Computed values

compound & space group & system & functional & remark & result \\
\hline
the transition state in the aqueous cleavage of the Ge-Si bond of Ge(SiH3)(OH)2-SiH3 (a cluster model of SiGe) by water & - & no further explicit waters, etchant at 1 mol/L, direct path with no adduct; at this point: Ge-O forms, Ge-Si breaks and H transfer & B3LYP-D4/C-PCM & - & Ge-Si distance (bond to the leaving group) 3.269 Å; magnitude of the imaginary frequency 174 cm-1; Ge-O distance (forming bond) 1.991 Å; angle between the forming bond and the bond to the leaving group 71 degrees \\
clean Ir(111) surface & - & Ti atom (in C4H12N2Ti; bonded to 2 N, and to 3 Ir of the surface) of the adsorbed product of the step Ti(NMe2)3* → Ti(NMe2)2* + NMe2* (earlier: Ti(NMe2)4 dissociates at its bond to NMe2), coverage 0.98 per nm² & PBEsol ΔSCF on r2SCAN+rVV10 geometries & not checked against measurements; the product may have lower forms; less sure for a transition metal in a compound & core-level Ti 2p3/2 binding-energy shift (relative to Ti bonded to 4 N in gaseous Ti(NMe2)4, after adding the adsorbate-free surface's work function) -0.15 eV \\
amorphous In-Ga-Zn oxide (In:Ga:Zn = 1:3:6) & - & Ga atom (bonded to 4 O; 3.64 Å from the defect) at interstitial H (charge +1; as a hydroxyl; nearest metals Zn at 2.3 Å, Zn at 2.4 Å, Zn at 2.5 Å, Zn at 2.6 Å and In at 2.8 Å) & HSE06 on r2SCAN geometries & such values missed their lab check; a learned potential made the glass; includes a lasting rearrangement of the glass & quadrupole coupling C_Q of ⁷¹Ga 19.0 MHz \\
purple plague (AuAl2) & Fm-3m & point defect Ti_Au & optB86b-vdW on r2SCAN geometries & not checked against measurements & solution energy (against bulk Ti and bulk Au) 3.39 eV \\
β-Si3N4(0001) covered with NH2 (6.0 nm⁻²) and NH (6.0 nm⁻²) & - & band of the C-C stretch of CH3 bonded to C (mixed with the antisymmetric Si-N stretch of NH bonded to two Si; the higher in wavenumber of 2 such; one mode per cell) at the reacting site after the step Ru(dmbd)(CO)3 → Ru(dmbd)(CO)2* + CO (dmbd = 2,3-dimethylbutadiene), 1.5 nm² cell & rev-vdW-DF2 & not checked against measurements; the product may have lower forms & infrared intensity (per cell, field normal to the surface) 1.7 km/mol \\
wurtzite zinc oxide & - & point defect P_O, net spin 1 μB at charge +6 and 0 μB at charge +5 & DD-r2SCAN & it has rearranged away from the named sites; the same atoms are lower as another defect; an unsure charge correction; such barriers missed their lab check, and real ones can be far lower & Marcus capture barrier (electron capture at charge +6) 0.57 eV; classical capture barrier from the configuration-coordinate curves (hole capture at charge +5) 0.08 eV; Marcus capture barrier (hole capture at charge +5) 0.05 eV \\
wz-AlN:Li,Si with 4.17% Li and 8.33% Si as percentages of all cation sites & - & stress-free, one quasi-random Al42Si4Li2N48 cell, uniform polarization reversal through the layered hexagonal structure & LDA & the same calculation in r2SCAN+rVV10 missed its lab check; real films switch at far lower fields & intrinsic coercive field from the path's steepest slope (forward) 27.9 MV/cm; intrinsic coercive field from the path's steepest slope (backward) 28.1 MV/cm \\
clean Al(111) surface & - & band of the rock of CH3 bonded to Si (mixed with the antisymmetric Si-C stretch of CH3 bonded to Si; the 2nd highest in wavenumber of 3 such; 2 modes per cell) at the reacting site before the step SiMe3* → SiMe2* + Me* (earlier: SiMe3(NMe2) dissociates at its bond to NMe2), 1.1 nm² cell & PBEsol & such values missed their lab check in r2SCAN+rVV10 & harmonic wavenumber (intensity-weighted mean) 698 cm-1 \\
bare In0.5Ga0.5As(110) & - & etch step *Ga + *AsH2 + HCl(g) → *Ga-Cl + AsH3(g) (HCl turning AsH2 into AsH3, with its Cl going to Ga; once the site has reacted with 2 HCl), 1.46 nm² cell & rev-vdW-DF2//r2SCAN+rVV10 & not checked against measurements; other bonds change too; the alloy is an ordered stand-in & reaction energy (from the separated reactants to the separated products, at the best site found) -0.83 eV \\
amorphous Zr2Al2O7 & - & reaction Zr-O + HBr → Zr-Br + H-O of one molecule with one Zr-O bond, at one 2.15 Å bond picked for a low transition state, with the attacked Zr bonded to 7 O, and the leaving O to 2 Al and 1 Zr at angles of 103° and 129° to the bond, before the molecule comes & r2SCAN+rVV10 & a learned potential made the glass & Bader charge of the attacked Zr 2.66 e; Bader charge of the leaving O -1.58 e \\
diamond cubic Si & Fd-3m & B on Si's site next to Pt on Si's site, in its lowest form at each charge & HSE06 & - & relaxation volume (charge 0) -20.6 Å³; slope of the formation energy with tensile biaxial strain in the (001) plane (charge 0) 158 meV/%; slope of the formation energy with tensile strain under uniaxial stress along [110] (charge 0, minimum over orientations) 46 meV/%; slope of the formation energy with tensile strain under uniaxial stress along [110] (charge 0, maximum over orientations) 102 meV/% \\
Pca2₁ ZrO2 with Sr on 6.25% and Nb on 12.5% of the cation sites & - & stress-free, one quasi-random Zr26Nb4Sr2O64 cell, single domain, axis 1 the long one and 3 along the polarization as counted from fluorite & HSE06 & not checked against measurements & piezoelectric constant d33 -1.0 pm/V; piezoelectric constant d31 -13.0 pm/V; piezoelectric constant d32 -4.0 pm/V; piezoelectric constant d15 -6.6 pm/V; piezoelectric constant d24 12.1 pm/V; piezoelectric constant d33,f of a clamped film (along c) -4.40 pm/V \\
reaction Co(iPr-amd)2* → Co(CH3CH(CH2)NC(CH3)NCH(CH3)CH3)(iPr-amd)* + H* on Co/Si-terminated CoSi(100) precovered with 10.2 H per nm² & - & 1.56 nm² cell, iPr-amd: N,N'-diisopropylacetamidinate & rev-vdW-DF2 & - & C-H distance in the transition state (breaking bond) 1.65 Å; magnitude of the transition state's imaginary frequency (rigid slab) 686 cm-1; net Bader charge on the adsorbate in the transition state -1.36 e; zero-point correction to the forward barrier -0.14 eV \\
O vacancy near the a-SiO2/monolayer-MoS2 interface & - & 3.2 Å into the amorphous SiO2 from interface 2, at a site bonded to 2 Si, Fermi level at the VBM of monolayer MoS2, against O2 molecules & r2SCAN+rVV10 & one site in one model; not checked against measurements & formation energy (charge +1) 7.01 eV; formation energy (charge 0) 5.91 eV \\
4H-silicon carbide & - & (P_Si + F_i) complex, 4H polytype, charge +1, spin 1/2, on the quasi-cubic site of Si, about C1 symmetry, nucleus: Si with 4 C at 1.87 to 1.89 Å, 4.39 Å from the atom with the most spin & HSE06 & this charge is never the stable one; the isotropic part lacks core polarization & principal ²⁹Si hyperfine value (smallest in size) -12.9 MHz; principal ²⁹Si hyperfine value (middle in size) -13.3 MHz; principal ²⁹Si hyperfine value (largest in size) -21.4 MHz \\
In-Zn-O in the amorphous phase (In:Zn at. ratio 5:1) & - & O atom (bonded to 3 In at 2.13 to 2.17 Å), defect-free, quenched sample 6 & r2SCAN & such values missed their lab check; a learned potential made the glass & quadrupole coupling C_Q of ¹⁷O 3.07 MHz; field-gradient asymmetry η 0.42 \\